First-principles data

## homogeneous gas-phase protolytic reaction between In(CH₃)I₂ and HI producing InI₃ and CH₄
ωB97X-D3(BJ) results
In-I distance (new bond in the first product): 2.60 Å
In-I Mayer bond order (new bond in the first product): 1.11
Hirshfeld charge on the In in the first product: 0.42 e
H-C distance (new bond in the second product): 1.10 Å
H-C Mayer bond order (new bond in the second product): 1.00